According to HSE06, Ni$_{3}$Rb$_{2}$S$_{4}$ in Fmmm has a calculated minimum vertical gap between the valence and conduction bands of 2.60 eV.

According to r2SCAN+D4, orthorhombic SiSe2 in Ibam has a calculated density of 3.62 g cm⁻³ and an energy above the convex hull of competing phases of 12 meV per atom. Experiment gives it a density of 3.65 g/cm³.

According to HSE06, CsTe$_{2}$ in C2 has a calculated band gap E$_{g}$ of 1.15 eV.

At the HSE06 level, r-boron monosulfide in R$\bar{3}$m shows a calculated minimum vertical gap between the valence and conduction bands of 4.37 eV.

According to PBEsol, La$_{2}$ON in R$\bar{3}$m has an electrical resistivity of a square nanowire 8 nm wide at room temperature of 34.0 μΩ-cm.

According to r2SCAN+rVV10, BaTlI$_{3}$ in Cmcm has a calculated density of 5.24 g cm⁻³, an energy above the convex hull of competing phases of 63 meV per atom and an E$_{coh}$ per atom of 3.27 eV/atom.

At the anisotropic Eliashberg theory in PBEsol level, GaLi$_{4}$Ge$_{3}$ in P4/mmm shows an anisotropic Eliashberg T$_{c}$ of 3.3 K.

At the r²SCAN level, PtLaN in P4/mmm shows a net spin moment of 0.00 μB/atom.

At the a calculation of masses (PBEsol's bands fitted to HSE06's, with spin-orbit coupling) level, lead diiodide (PbI$_{2}$) in P6$_{3}$/mmc (carriers: holes) shows an assured N$_{v}$*K* for holes (HSE06) of 0.8 and a HSE06 minimum direct VB1–VB2 splitting near the VBM of 0.33 eV.

According to r²SCAN, Ga$_{9}$Ni$_{7}$ in P$\bar{3}$m1 has a bulk modulus of 153 GPa.

At the at 0 K, r2SCAN level, Li2GaAlTe4 in I-4 shows a max. clamped EO coefficient r$_{ij}$ of 4.29 pm/V, a maximum clamped electro-optic figure of merit n³r of 64.3 pm/V and a maximum clamped electro-optic figure of merit n³r/ε (ε along the field) of 7.70 pm/V.

According to r²SCAN, IrLi in R3m has a 300 K resistivity of 8-nm-wide square nanowires calculated with the r²SCAN functional of 10.0 μΩ-cm.